Bi incorporated on the Cu sublattice in CdCu2SiS4 in #31 (25% Bi-doped) was studied in HSE06, where its calculated widest gap near the Fermi level equals 0.850 eV and its calculated gap between filled and empty levels equals 0.850 eV. Measurements on undoped CdCu2SiS4 (orthorhombic, Pmn21) find a band gap of 2.45 eV.
SrLa2RuO6 in R-3 was studied in HSE06, where its calculated widest gap near the Fermi level equals 2.143 eV, its calculated gap between filled and empty levels equals 2.143 eV and its largest spin moment on one atom equals 1.397 μB.
A neutral Te vacancy in TeBr4 in P-1 (30-atom cell) was studied in DD-PBE0, where its calculated widest gap near the Fermi level equals 2.660 eV and its calculated gap between filled and empty levels equals 2.660 eV.
Ruddlesden-Popper Ba2SnO4 in I4/mmm was studied in DD-RSH-CAM, where its calculated widest gap near the Fermi level equals 5.870 eV and its calculated gap between filled and empty levels equals 5.870 eV.
Within r2SCAN+rVV10, a neutral Si antisite on the Ge site (site 2 of 2) in ordered Ge0.75Si0.25C in #187 (32-atom simulation cell) is found to have a calculated widest gap near the Fermi level of 1.720 eV and a calculated gap between filled and empty levels of 1.720 eV.
Within r²SCAN, Hg incorporated on the Tl sublattice in sodium thallium indium sulfide Na2TlInS4 in #10 (sublattice concentration 1/4) is found to have a calculated widest gap near the Fermi level of 0.663 eV and a calculated gap between filled and empty levels of 0.115 eV.
Within r2SCAN0, I incorporated on the Cl sublattice in Fr2SiCl6 in #225 (sublattice concentration 1/24) is found to have a calculated widest gap near the Fermi level of 4.738 eV and a calculated gap between filled and empty levels of 4.738 eV.
Within HSE06@PBE, ordered Ge0.75Si0.25O2 in #5 is found to have a calculated widest gap near the Fermi level of 5.818 eV and a calculated gap between filled and empty levels of 5.818 eV.
Ba incorporated on the Rb sublattice in ordered Rb0.5Na0.5MgP in #99 (sublattice concentration 1/8) was studied in ωB97X (remark: doubtful: the k-mesh, or the interpolation on it, may be too coarse), where its calculated widest gap near the Fermi level equals 2.840 eV, its net spin moment of the cell equals 1 μB and its largest spin moment on one atom equals 0.017 μB.
the beryllium cadmium mercury telluride BeCdHgTe3 in #8 was studied in MVS, where its calculated widest gap near the Fermi level equals 2.244 eV and its calculated gap between filled and empty levels equals 2.244 eV.
Ti incorporated on the La sublattice (next to 3 H) in La2Se2HF in #187 (sublattice concentration 1/8) was studied in LDA, where its calculated widest gap near the Fermi level equals 1.310 eV and its calculated gap between filled and empty levels equals 0.000 eV.
Within HSE06, Tl substituting for Ge in PdGeS in Pca21 (1 in 8) is found to have a calculated widest gap near the Fermi level of 0.219 eV and a calculated gap between filled and empty levels of 0.000 eV.
Within HSE06, P incorporated on the S sublattice (site 1 of 3) in barium hafnium sulfide Ba2HfS4 in #11 (sublattice concentration 1/16) is found to have a calculated widest gap near the Fermi level of 1.564 eV, a calculated gap between filled and empty levels of 1.281 eV, a net spin moment of the cell of 1 μB and a largest spin moment on one atom of 0.483 μB.
Sb incorporated on the Al sublattice in tungsten aluminum oxide WAlO4 in #12 (sublattice concentration 1/8) was studied in HSE06, where its calculated widest gap near the Fermi level equals 0.977 eV and its calculated gap between filled and empty levels equals 0.818 eV.
A neutral S vacancy (site 4 of 6) in Cd7S6Se in #160 (42-atom simulation cell) was studied in LDA, where its calculated widest gap near the Fermi level equals 0.882 eV and its calculated gap between filled and empty levels equals 0.882 eV.
A neutral P vacancy (site 1 of 3) in ordered GaP0.75As0.25 in #17 (32-atom simulation cell) was studied in HSE06, where its calculated widest gap near the Fermi level equals 0.550 eV and its calculated gap between filled and empty levels equals 0.000 eV. Measurements on GaP0.75As0.25 (alloy, F-43m) find a band gap of 2.12 eV (300 K, indirect, single-crystal epitaxial film, optical measurement).